Computed values

According to r2SCAN meta-GGA, YSc2ZrN4 in R3m, #160 has a states at the Fermi level per eV per atom of its element (Y 4d) of 0.21, a states at the Fermi level per eV per atom of its element (Sc 3d) of 0.17, a states at the Fermi level per eV per atom of its element (Zr 4d) of 0.40 and a states at the Fermi level per eV per atom of its element (N 2p) of 0.055.

According to r2SCAN+U, Ba2CuAlF9 in P2_1, #4 has an electrons per atom (filled shells, F 2p) of 5.8 and a band centre from the valence band top (filled shells, F 2p) of -3.10 eV.

According to r2SCAN+rVV10, Fr2TeBr4Cl2 in I4/mmm has a gap slope with pressure of -157 meV/GPa, a calculated gap slope with log volume of 2.29 eV, a calculated least direct gap slope with log volume of 1.22 eV and a hydrostatic bulk modulus of 14.6 GPa.

According to r2SCAN meta-GGA, Cm2PoO2 in I4/mmm, #139 has an electron mass (in the ab plane) of 1.8 m_e and an electron mass (along c) of 20 m_e.